a free-standing (001) film of 2 cation layers cut from tetragonal (P42/nmc) ZrO2, indexed on a 3.6 × 3.6 × 5.2 Å cell, in-plane lattice relaxed, with areas as cut, bare / one-shot HSE06 on r²SCAN+rVV10 orbitals and geometries (remark: not checked against measurements; the k-mesh can miss a band edge) / EA (bulk band edge, mean of both faces): 2.83 eV